First-principles data

At the HISS level, a sheet of MnC2O6 (R-3) (1 layer) shows a valence band maximum below the vacuum level of 9.8 eV. According to r2SCAN+rVV10, a nanosheet of rhombohedral AgP$_2$BiSe$_6$ (R-3) (2 ML) has a valence band maximum below the vacuum level of 5.7 eV. At the DFT-r2SCAN level, a (100)-oriented orthorhombic YbCeSe$_3$ surface (Cmcm) (4.0 Å slab) (remark: 4f levels left out) shows a valence band maximum below the vacuum level of 6.0 eV. According to HISS+SOC, a (100) film of TlHBr2 (about 7 Å thick (on the ordered crystal's own axes), with I for the outermost Br) has a valence band maximum below the vacuum level of 6.5 eV.